- MoOI(ads) on hex. MoSi2(10-11) (Si-term.): rev-vdW-DF2 Mo-O bond length of the adsorbed species 2.09 Å